Computed values

r²SCAN-L run on RuFeCoGa in #216 finished: formation enthalpy = -0.2 eV/atom
HSE06 run on IrBi2 in C2/m finished: formation enthalpy = -0.1 eV/atom
HSEsol run on CuSbF₆ in #225 finished: net magnetization = 0.0 μ_B/atom
MEAM (force field) run on Cr3Si-type V₃Pt, (001) biaxial strain, ε = -2% finished: strain energy = 11.82 meV/atom, direction-averaged in-plane stress σip (positive for tension) = -6.975 GPa
PBEsol run on Mo₃Cr₂ in #123, +1.2% uniaxial deformation along [001] finished: average volume per atom = 14 Å3/atom
BLYP run on PdNi₂B in #63 (remark: doubtful: it includes the strain energy of another functional's geometry) finished: formation enthalpy = -0.1 eV/atom
MS2 run on MgAuB₄ in #191 finished: average volume per atom = 10 Å3/atom
TASK run on LuAlH₆ in #166 finished: computed smallest direct gap = 3.955 eV